Simulation summary

Crystal & Symmetry & System & Method & Remark & Result \\
\hline
SiF4 on GaN(0001) terminated by a 3:1 mix of OH and H2O on the top Ga atoms & - & molecular adsorption, coverage 0.95 nm⁻² & r²SCAN+rVV10 & not checked against measurements; the slab has an unscreened polarization field; the surface is metastable, as it has a lower form; a bond of the surface opens & ΔE_ads (negative means binding) -1.06 eV \\
CH2N adsorbed on Si/Ti-terminated Ti5Si3(0001) & - & - & rev-vdW-DF2 & the program warned about an electronic state & minimum bond length from adsorbed-species carbon to surface titanium 2.22 Å; minimum bond length from adsorbed-species nitrogen to surface titanium 1.99 Å; intra-adsorbate C–H bond length 1.10 Å; intra-adsorbate C–N bond length 1.39 Å \\
monoclinic ZrO2 & P21/c & Nb on Zr's site next to Si on Zr's site, charge 0, spin 1/2, about C1 symmetry, nucleus: O with 1 Nb at 2.01 Å and 2 Zr at 2.09 to 2.13 Å, 2.01 Å from the atom with the most spin & HSE06 & - & ¹⁷O isotropic hyperfine coupling constant 1.91 MHz; uniaxial hyperfine constant b of the oxygen-17 nucleus (A∥ = a + 2b) -4.53 MHz; nuclear quadrupole coupling constant of ¹⁷O 2.36 MHz; quadrupolar asymmetry parameter ηQ 0.70; net unpaired spin inside the atomic Voronoi polyhedron 0.034 electrons; local p-channel spin population (PAW-sphere projection) 0.007 electrons \\
ferroelectric orthorhombic hafnium oxide & - & hafnium-site silicon, M_tot = 1 μ_B at q = -1, M_tot = 0 μ_B at q = -2 & r²SCAN & such energies were too low in their lab check & Franck-Condon photoionization energy for electron release from charge -2 1.83 eV; Eem for hole capture at q = -2 (vertical, if radiative) 3.10 eV \\